AuPd3Sr2 in R-3m, rhombohedral; r2SCAN (remark: metallic, and in good metals electrons carry most of the heat); Pugh ratio (K/G): 2.54; longitudinal wave velocity: 3.85 km/s; speed of sound (transverse waves): 1.96 km/s; average speed of sound: 2.20 km/s; ΘD: 238 K; minimal lattice thermal conductivity (k_min): 0.57 W m-1 K-1
GaHf2Pd in P4/mmm, tetragonal; r2SCAN; mean Bader effective charge QB of Hf: 1.18 e; mean Bader effective charge QB of Pd: -1.30 e; mean Bader effective charge QB of Ga: -1.06 e
YScZn4 in P6/mmm; r2SCAN; electronic density of states at the Fermi level N(EF): 0.48 per eV per atom
Ga4La2Y in Immm, orthorhombic; r2SCAN; elastic constant C11: 132 GPa; elastic constant C12: 23.6 GPa; elastic constant C13: 28.7 GPa; elastic constant C22: 91.3 GPa; elastic constant C23: 36.5 GPa; elastic constant C33: 114 GPa
CuMnSe5Sn2 in Cmc21, orthorhombic; r2SCAN; electronic density of states at the Fermi level N(EF): 0.43 per eV per atom
AlNb5Ta6 in Immm, orthorhombic; r2SCAN; interband ε2 at 3 eV: 15; interband ε2 at 5 eV: 16
NaCuSnO3 in Pnma; r2SCAN; minimum copper–oxygen bond distance d_min: 1.83 Å; minimum tin–oxygen bond distance d_min: 1.97 Å; minimum sodium–oxygen bond distance d_min: 2.25 Å
Hf2IrNi2 in P4/mbm, tetragonal; r2SCAN; electronic density of states at the Fermi level N(EF): 0.86 per eV per atom